am-InGaZnO4, O atom (bonded to 1 In, 2 Ga and 1 Zn; 2.85 Å from the defect) at interstitial H (charge -1; as H on metal; nearest metals Zn at 1.6 Å, Zn at 1.7 Å, Ga at 2.5 Å, Ga at 2.8 Å and In at 3.5 Å)
functional: LAK on r2SCAN geometries
remark: such values missed their lab check; a learned potential made the glass; usually not the lowest form at this charge; includes a lasting rearrangement of the glass
¹⁷O QCC (C_Q): -2.97 MHz

amorphous InGaZnO_x (In/Ga/Zn molar ratio 1/4/1), O atom (bonded to 2 Ga and 1 Zn; 2.85 Å from the defect) at an O vacancy holding two H (charge 0; as two H on metals; the missing O was bonded to 3 Ga; nearest metals Ga at 1.8 Å, Ga at 2.0 Å, Ga at 2.4 Å, Ga at 2.8 Å and Zn at 3.2 Å)
functional: LAK on r2SCAN geometries
remark: such values missed their lab check; a learned potential made the glass
¹⁷O QCC (C_Q): 4.83 MHz

amorphous InGaZnO_x (In/Ga/Zn molar ratio 3/1/2), O atom (bonded to 3 In and 1 Ga; 3.06 Å from the defect) at an O vacancy holding one H (charge -1; as H on metal; the missing O was bonded to 2 In, 1 Ga and 1 Zn; nearest metals Zn at 1.9 Å, Ga at 2.0 Å, In at 2.1 Å, In at 2.4 Å and Ga at 3.4 Å)
functional: DFT-r2SCAN
remark: such values missed their lab check; a learned potential made the glass; it may ionize in a larger cell; metals trap two of the electrons, and in HSE06 such forms are almost never as stable as charge +1
¹⁷O QCC (C_Q): -1.20 MHz
quadrupolar asymmetry parameter ηQ: 0.59

amorphous In-Ga oxide (In:Ga = 3:1), O atom (bonded to 4 In at 2.10 to 2.31 Å) (the higher in coupling of 2 such), defect-free, quenched sample 4
functional: LAK on r2SCAN geometries
remark: such values missed their lab check; a learned potential made the glass
¹⁷O QCC (C_Q): -1.81 MHz

amorphous In-Zn-O with In:Zn = 1:3, O atom (bonded to 2 In and 2 Zn; 2.81 Å from the defect) at an O vacancy holding two H (charge +2; as one H on metal and a hydroxyl; the missing O was bonded to 2 In and 2 Zn; nearest metals Zn at 1.8 Å, Zn at 2.3 Å, In at 2.5 Å, In at 2.6 Å and Zn at 2.8 Å)
functional: LAK on r2SCAN geometries
remark: such values missed their lab check; a learned potential made the glass; the sign means little, as η is near 1
¹⁷O QCC (C_Q): -3.22 MHz

amorphous InGaZnO_x (In/Ga/Zn molar ratio 1/3/2), O atom (bonded to 3 Ga; 3.25 Å from the defect) at interstitial H (charge -1; as H on metal; nearest metals Ga at 1.6 Å, Zn at 1.8 Å, Ga at 3.0 Å, Ga at 3.3 Å and Zn at 3.4 Å)
functional: DFT-r2SCAN
remark: such values missed their lab check; a learned potential made the glass; usually not the lowest form at this charge
¹⁷O QCC (C_Q): 3.93 MHz
quadrupolar asymmetry parameter ηQ: 0.89

amorphous InGaZnO_x (In/Ga/Zn molar ratio 1/3/6), O atom (neighbours Zn at 1.97 Å (which has 4 O), Zn at 2.00 Å (4 O), In at 2.03 Å (5 O); 2.81 Å from the defect) at an O vacancy (charge 0; the missing O was bonded to 1 In, 2 Ga and 1 Zn; nearest metals Ga at 1.6 Å, Ga at 1.7 Å, Zn at 1.8 Å, In at 2.8 Å and Ga at 3.2 Å)
functional: HSE06 on r2SCAN geometries
remark: such values missed their lab check; a learned potential made the glass
¹⁷O QCC (C_Q): 5.54 MHz
quadrupolar asymmetry parameter ηQ: 0.33

amorphous InGaZnO_x (In/Ga/Zn molar ratio 2/2/1), O atom (bonded to 2 In and 2 Ga; 3.97 Å from the defect) at interstitial H (charge +1; as a hydroxyl; nearest metals Ga at 2.4 Å, In at 2.5 Å, Zn at 2.8 Å, Ga at 2.9 Å and In at 3.4 Å)
functional: HSE06 on r2SCAN geometries
remark: such values missed their lab check; a learned potential made the glass
¹⁷O QCC (C_Q): -1.42 MHz